DFT results

Q: What does r²SCAN give for La₄Pt₃Cu in Pmm2, no. 25?
A: The spectral position of the reflectivity minimum is 500 nm and the minimum reflectance of the dip is 40 %.

Task: estimate the r²SCAN result for V₂FePt in P4/mmm, no. 123.
Answer: g(EF) 0.70 per eV per atom

Task: estimate the r²SCAN result for BaAlBO₄ in Cm, no. 8.
Answer: shortest B–O bond length 1.47 Å, shortest Al–O bond length 1.74 Å and shortest Ba–O bond length 2.66 Å

Task: estimate the r²SCAN result for CaCu₁₀Ag in Pmmm, no. 47.
Answer: first-neighbor distance r(Cu–Cu) 2.42 Å, shortest Cu–Ag bond length 2.71 Å and shortest Ca–Cu bond length 2.90 Å

Task: estimate the r²SCAN result for CsK₂AlO₃ in C2/m, no. 12.
Answer: effective mass of holes in a direction inclined at 8° to [101] 4.2 mₑ, m*h,b 4.2 mₑ and effective mass of holes in a direction inclined at 7° to [10−1] 10 mₑ

Q: What does r²SCAN give for ordered ScSe₀.₅S₀.₅ in R3m, no. 160?
A: The reflectance at a wavelength of 450 nm is 20 %, the reflectance at a wavelength of 550 nm is 40 %, the reflectance at a wavelength of 633 nm is 56 % and the reflectance at a wavelength of 650 nm is 59 %.

Q: What does r²SCAN give for Ca₄RhAg in P4/mmm, no. 123?
A: The spectral position of the reflectivity minimum is 480 nm and the minimum reflectance of the dip is 53 %.

Q: What does r²SCAN give for Zr3RhCu2 in Cmmm?
A: The CIE L* is 79, the CIELAB a* (+ red, − green) is 1, the b* coordinate in CIELAB colour space is 18 and the CIELAB chroma C* is 18.

Q: What does r²SCAN give for Pd₅InBi in P4/mmm, no. 123?
A: The energy width ΔE of the hyperbolic window is 0.00 eV and the average interband ε₂ between 800 and 2500 nm is 54.

Q: What does r²SCAN give for EuCoSiN in P4/nmm, no. 129?
A: The net magnetization is 0.00 Bohr magnetons per atom.

Task: estimate the r²SCAN result for Sr₂OsH₆ in Fm-3m, no. 225.
Answer: heat of formation -0.69 eV atom⁻¹

Task: estimate the r²SCAN+rVV10 result for Sn₃TeSe₆ in P2₁/m, no. 11.
Answer: avg. Bader vol. (Sn) 22.4 Å³, avg. Bader vol. (Te) 25.6 Å³ and avg. Bader vol. (Se) 31.1 Å³

Q: What does r²SCAN+rVV10 give for In₂ZrBr₂Cl₄ in C2/m, no. 12?
A: The electron band mass is 2.20 mₑ.

Task: estimate the r²SCAN result for Dy₃WO₆(BO₃) in P6₃, no. 173.
Answer: bulk elastic modulus 138 GPa

Q: What does r²SCAN give for 3R-lithium titanium disulfide?
A: The 11 component of the elastic stiffness tensor in Voigt notation is 154 GPa, the 12 component of the elastic stiffness tensor in Voigt notation is 33.5 GPa, the 13 component of the elastic stiffness tensor in Voigt notation is 30.3 GPa, the 33 component of the elastic stiffness tensor in Voigt notation is 108 GPa, the 44 component of the elastic stiffness tensor in Voigt notation is 35.3 GPa and the 14 component of the elastic stiffness tensor in Voigt notation is 4.6 GPa.

Task: estimate the r²SCAN result for CaPd3Ga5 in Cmcm.
Answer: reflectance at a wavelength of 450 nm 52 %, reflectance at a wavelength of 550 nm 57 %, reflectance at a wavelength of 633 nm 64 % and reflectance at a wavelength of 650 nm 65 %